DFT results

## elementary step N2H4* → NH2NH* + H* on F-covered Ru(0001) with 11.8 preadsorbed F atoms per nm², slab area 1.02 × 10⁻¹⁴ cm² per cell
rev-vdW-DF2 results
remark: the barrier may be too high, as the path starts above the reactants' lowest state
length of the breaking N-H bond in the transition state: 1.50 Å
abs(ν_imag) at the TS, rigid slab: 1166 cm^-1
net Bader charge of the adsorbate at the transition state: 0.27 e
ΔZPE‡ (forward): -0.21 eV

## amorphous Ga-Zn oxide (Ga:Zn = 1:2), Zn atom (bonded to 4 O; 3.70 Å from the defect) at an O vacancy holding two H (charge +2; as one H on metal and a hydroxyl; the missing O was bonded to 1 Ga and 3 Zn; nearest metals Ga at 1.7 Å, Zn at 2.3 Å, Zn at 2.8 Å, Zn at 3.0 Å and Zn at 3.4 Å)
HSE06 on r2SCAN geometries results
remark: such values missed their lab check; a learned potential made the glass
⁶⁷Zn C_Q: -11.9 MHz